{"compound": "HgRhNiIn", "space_group": "F-43m", "method": "MACE-MPA-0 (machine-learned potential)", "compression modulus [GPa]": 131}